DFT results

V6RuRh (Cmmm, orthorhombic) | DFT (r2SCAN) | wavelength (dip in reflectance): 460 nm | reflectance (dip in reflectance): 58 %
Ti2WB6 (P6/mmm, hexagonal) | DFT (r2SCAN) | absorption of a small sphere in water (400 to 700 nm): 19 μm²/μm³ | absorption of a small sphere in water (700 to 1350 nm): 4.5 μm²/μm³
Nb2CrRu (P4/mmm, tetragonal) | DFT (r2SCAN) | wavelength (dip in reflectance): 460 nm | reflectance (dip in reflectance): 55 %
CsBaTiF6 (Imma, orthorhombic) | r2SCAN+U | magnetic moment: 0.11 μB/atom
La12Ru6Sn (Im-3, cubic), 99Ru nuclear gamma resonance (NGR) spectrum | DFT (r2SCAN) | isomer shift against Ru metal (Ru): 0.04 mm/s | quadrupole coupling (Ru): 0.47 mm/s | field gradient Vzz (Ru): 6.06 ×10²¹ V/m² | field gradient's asymmetry (Ru): 0.81
Zr4InSbN2 (P-6m2, hexagonal) | DFT (r2SCAN) | quadrupole coupling size (Sb): 150 MHz | highest NQR line (Sb): 44.9 MHz | field gradient Vzz (N): -0.29 ×10²¹ V/m² | field gradient's asymmetry (N): 0.00 | quadrupole coupling size (N): 0.143 MHz | highest NQR line (N): 0.107 MHz
La6Ru2Ga (C2/m, monoclinic) | DFT (r2SCAN) | formation energy: -0.32 eV/atom
SrCuBi (P63/mmc) | r2SCAN+rVV10 | shear modulus: 33.8 GPa | Young's modulus: 82.4 GPa | Poisson ratio: 0.22 | density: 7.34 g/cm³ | hydrostatic bulk modulus: 46.1 GPa | universal anisotropy index: 0.34
ScCuAl (Imma, orthorhombic) | DFT (r2SCAN) | mean Bader charge (Sc): 1.45 e | mean Bader charge (Cu): -1.51 e | mean Bader charge (Al): 0.07 e
Y7Fe4C9 (C2/m, monoclinic) | DFT (r2SCAN) | magnetic moment: 0.00 μB/atom
Cs2VF6 (Immm) | r2SCAN+U | elastic constant (C44): 7.1 GPa | elastic constant (C55): 6.8 GPa | elastic constant (C66): 1.6 GPa
C9H10N4O4 (P-1) | r2SCAN+rVV10 | bulk over shear modulus: 2.15 | longitudinal sound speed: 3.80 km/s | transverse sound speed: 2.03 km/s | mean sound speed: 2.27 km/s | Debye temperature: 323 K | minimum lattice thermal conductivity: 1.0 W/(m K)